Simulation summary

formula & symmetry & case & theory & remark & result & observed \\
\hline
Nb$_3$VSe$_6$ & P6$_3$22 & +2.25% [1$\bar{1}$00] uniaxial strain, lateral dimensions fixed & PBEsol & - & mean density of states in a window of roughly ±0.4 eV centred on E$_F$ 0.208 states/eV per atom; spin polarisation of the electronic states near the Fermi level 62.07 %; highest spin magnetic moment among all atomic sites 1.770 Bohr magnetons; energy difference ΔE with respect to the unstrained lattice 4.958 meV per atom; uniaxial stress σ (positive in tension) 3.789 GPa & - \\
InGaAl2AsSb3 & Pm, no. 6 & uniaxial strain ∥ [010]: -1% & MACE-MPA-0 (machine-learned potential) & - & mean atomic volume 29.5 Å³ per atom & - \\
GeSi$_7$ & P$\bar{4}$3m & (001) in-plane biaxial strain of -3.6% & LDA & - & mean atomic volume 19.2 Å³ per atom & - \\
MgCd$_3$ZnTe$_5$ & Cm & - & PBEsol & - & formation energy from the elements -0.46 eV per atom & - \\
TiRuNbN$_3$ & P3m1 & - & SCAN & - & mean density of states in a window of roughly ±0.2 eV centred on E$_F$ 0.310 states/eV per atom & - \\
hafnium(IV) sulfide (HfS$_2$) & - & sheet, lattice parameters set to PtS$_2$ values & r2SCAN & - & ionization potential 6.48 eV & - \\
CaFeOS & Cmc2$_1$ & (001) in-plane biaxial strain of -1.5% & CHGNet 0.3.0 (machine-learned potential) & doubtful: it relaxed to a cell whose proportions differ from the given one's by over 8% & energy difference ΔE with respect to the unstrained lattice 1.518 meV per atom; mean in-plane normal stress in the tension-positive convention -0.925 GPa & - \\
NaFeN & P6$_3$mc & (10$\bar{1}$0) in-plane biaxial strain of -1% & PBE & - & energy difference ΔE with respect to the unstrained lattice 1.394 meV per atom; mean in-plane normal stress in the tension-positive convention -1.677 GPa & - \\
Ba$_2$NiSi$_2$O$_7$ & P2$_1$2$_1$2 & - & PBE+U & - & formation energy from the elements -3.05 eV per atom & - \\
trigonal trimagnesium diarsenide & - & - & PBEsol & - & bulk modulus B$_0$ 57 GPa & - \\
Hf$_2$SSe$_2$Te & - & sheet, -0.8% in-plane biaxial strain & PBEsol & doubtful & workfunction 4.95 eV & - \\
KPdIn & F$\bar{4}$3m & - & SevenNet-0 (machine-learned potential) & - & isotropic aggregate V$_P$ 2.975 km s⁻¹; shear sound speed (polycrystalline) 1.443 km s⁻¹; Θ$_D$ (elastic) 159.0 K & - \\
CoCu & C2/m & -1.6% uniaxial strain along [100] & PET-OMat-S (machine-learned potential) & - & mean atomic volume 11.3 Å³ per atom & - \\
cubic potassium metaniobate & - & - & LDA & without LO-TO splitting & highest optical phonon frequency at Γ 522 1/cm & highest zone-centre phonon = 815 cm⁻¹ (cubic, 1180 K, LO3 mode, IR reflectance) \\
MnCo$_6$ & Cmcm & - & PBEsol & doubtful & net magnetic moment μ 0.88 μ_B/atom & - \\
cuprite (red copper oxide) & - & (001) in-plane biaxial strain of +2.4% & rigid-ion Morse (force field) & - & energy difference ΔE with respect to the unstrained lattice -1.237 meV per atom; mean in-plane normal stress in the tension-positive convention -0.661 GPa & - \\
Ba$_3$ZrSn$_2$O$_9$ & P$\bar{3}$m1 & - & PBEsol & doubtful: it includes the strain energy of another functional's geometry & formation energy from the elements -2.69 eV per atom & - \\
Ga$_4$TeSe$_3$ & P3m1 & +0.5% [0001] uniaxial strain & PBEsol & - & calculated energy gap 0.40 eV & - \\
CuCo$_3$ & P4/mmm & - & WC & - & net magnetic moment μ 1.17 μ_B/atom & - \\
Hf3TiN4 & Pm-3m & - & CHGNet 0.3.0 (machine-learned potential) & - & mean atomic volume 11.2 Å³ per atom & - \\
Sc$_2$AlN$_3$ & Cm & - & revPBE & - & m$_e$* 0.59 m₀ & - \\
Al$_4$GaP$_4$Sb & Cm & (001) in-plane biaxial strain of -1.5% & GFN1-xTB (tight binding) & - & energy difference ΔE with respect to the unstrained lattice 3.363 meV per atom; mean in-plane normal stress in the tension-positive convention -1.658 GPa & - \\
InAl$_2$As$_3$ & C222 & +1.6% [010] uniaxial strain, lateral dimensions fixed & PBEsol & - & calculated minimum direct band gap 0.922 eV & - \\
lead zirconate titanate 50/50 (Pb$_2$ZrTiO$_6$) & P4/mmm & P4/mmm starting geometry & r2SCAN & - & formation energy from the elements -2.58 eV per atom & - \\